| Crystal | Symmetry | Case | Theory | Remark | net magnetization [μ_B/atom] |
|---|---|---|---|---|---|
| rock-salt CrN | Fm-3m, #225 | - | PBE | not the ground state | 1.22 |
| trigonal Co3 Ni1 Pb1 Si1 | P3m1, #156 | ε_[0001] = -1.5%, uniaxial | PBEsol | doubtful | 0.36 |